First-principles data

Calculations on an As vacancy with added S near the Al<sub>2</sub>O<sub>3</sub>/As-terminated In<sub>0.5</sub>Ga<sub>0.5</sub>As(001) interface (1.1 Å into the In<sub>0.5</sub>Ga<sub>0.5</sub>As from its upper (001) interface with Al<sub>2</sub>O<sub>3</sub>, arsenic-terminated (interface 1)) with HISS (remark: one site in one model; includes a wider rearrangement of the stack; its depth differs with its charge; not checked against measurements) yield an energy required to remove the S atom to a free neutral atom at fixed defect charge -1 of 5.26 eV.